We ran SOGGA on tetragonal Al<sub>3</sub>Rh<sub>2</sub>Mn (space group P4/mmm, #123) (remark: without LO-TO splitting) and found that its ω<sub>max</sub>(Γ) is 413 cm^-1.